Simulation summary

Formula  Space group  Case  Theory  Remark  Threshold defect concentration (lowering the lattice thermal conductivity at 300 K by 10%) [cm⁻³]  Threshold defect concentration (lowering the lattice thermal conductivity at 300 K by 50%) [cm⁻³]
diamond cubic Si  -  interstitial Co atom, net charge: +1, unpaired electrons: 2, free-carrier scattering omitted  PBEsol (partly with r2SCAN force constants) + T-matrix and Boltzmann transport  the same calculation in r2SCAN missed its lab check on dopants that give free carriers; leaves out scattering by the defect's spin or reorientation; sensitive to a small gap between the defect's levels  5.7e+18  1.4e+20
zinc-blende GaAs  F-43m  Ir on Ga's site, charge +1, 1 unpaired electron, no free-carrier scattering  PBEsol (partly with r2SCAN force constants) + T-matrix and Boltzmann transport  the same calculation in r2SCAN missed its lab check on dopants that give free carriers; the defect's scattering is probably a little low; leaves out scattering by the defect's spin or reorientation; rough, as its electronic state depends on the k-points  2.5e+18  5.7e+19
Ge-I  -  substitutional Nb impurity, q = +1, Nb displaced from the lattice site on relaxation, similar to a vacancy–interstitial complex, without phonon–carrier scattering  PBEsol (partly with r2SCAN force constants) + T-matrix and Boltzmann transport  the same calculation in r2SCAN missed its lab check on dopants that give free carriers; rough, as its electronic state depends on the k-points; the host's gap nearly or wholly closes in this functional; rough, as an atom is too loosely held to be harmonic; the force constants are rough; sensitive to a small gap between the defect's levels  2.4e+18  4.4e+19